{"formula": "substitutional Rh on the Mo site in amorphous MoN", "case": "mean value over the sites sampled", "xc": "PBEsol on r2SCAN geometries", "remark": "not checked against measurements; a learned potential made the glass; sites were chosen for an easy hop of the host's atom", "ΔE‡ for the hop into a neighboring Mo vacancy [eV]": 0.86}
{"formula": "substitutional Ir on the Mo site in amorphous MoN", "case": "mean value over the sites sampled", "xc": "DFT (r2SCAN)", "remark": "not checked against measurements; a learned potential made the glass; some hops don't start from their lowest state; some hops end in hardly any well; sites were chosen for an easy hop of the host's atom", "ΔE‡ for the hop into a neighboring Mo vacancy [eV]": 1.09}